r²SCAN+rVV10 run on C₂₂H₂₄S₄ in #2 finished: theoretical band gap = 1.82 eV
PBEsol+D3 run on Ba₃OS₂ in #164, P3m1 configuration, 17% heteroatomic pairs finished: electron band mass = 0.43 mₑ